{"formula": "zincite (ZnO)", "case": "interstitial H, growth conditions chosen to minimise the dopant's formation energy, H chemical potential -0.71 eV referenced to the element", "xc": "r²SCAN with HSE06 band edges + a hydrogenic model with r²SCAN's band mass", "remark": "not checked against measurements", "formation energy in the 0 charge state with the Fermi level at the valence band maximum [eV]": 1.64}